Compound; Space group; System; Method; Remark; Result
NaCrF3; Cmcm; -; DFT (PBE); -; calculated energy gap 0.00 eV
Ir5Sn7; I4mm; -3% biaxial strain in the (001) plane; PET-OMAD-S (machine-learned potential); -; V/N 19.0 Å³/atom
ordered NiSe0.25Te0.75; #99; -; DFT (LDA); without LO-TO splitting; highest phonon wavenumber at q = 0 (without LO–TO splitting) 265 1/cm
Hf2RuNb2N5; #160; -; DFT (PBEsol); -; V/N 10.6 Å³/atom